Simulation summary

crystal; space group; case; measured; method; remark; average electron effective mass [m0]
Pb2Hf7O16; R-3; -; -; DFT-PBEsol; -; 0.78
fcc Ar; Fm-3m; -; electron mass = 0.5 m_e (solid, from Wannier series of Xe impurity, impurity exciton spectra); LDA+SOC; doubtful: the result may owe much to the strain of another method's geometry; 0.61
RaBi2O6; P-31m; -; -; LAK; -; 0.39
P2-NaCoO2; P63/mmc; +3% shear strain between [1-100] and [0001]; -; DFT-PBEsol; doubtful; 1.05
CaIn2GeO6; R-3; -; -; DFT-r2SCAN; -; 0.33
C10H10Cl2CdN6O2; P-1; -; -; DFT (LDA); doubtful; 4.51
La2Hf2O5Se2; I4/mmm; under biaxial strain of -1.5% in the (001) plane; -; DFT-PBEsol; -; 0.53
C16H22N2O4S; P1; -; -; optB88-vdW; -; 2.16
YScIn2N4; R3m; -; -; DFT-PBEsol; -; 0.38
Y2SeO6; I-42m; -; -; DFT (LDA); -; 0.65
Ag2ZnSiSeTe3; Cm; -; -; DFT-r2SCAN; -; 0.10
Cd2SeTe; P-4m2; uniaxial [100] strain of +3%, laterally clamped; -; DFT-PBEsol; doubtful: the gap is so narrow that the bands may be inverted; 0.04
C6H14S5; C2; P = 3 GPa; -; DFT (LDA); -; 0.98
Al2ZnSnN4; Pm; -; -; DFT-HSE06; -; 0.22
C4Cl3CoO4Si; R3; -; -; r²SCAN+D3(BJ); -; 6.69
MgCl2; -; sheet, -0.5% biaxial strain in its plane; -; DFT-r2SCAN; -; 0.41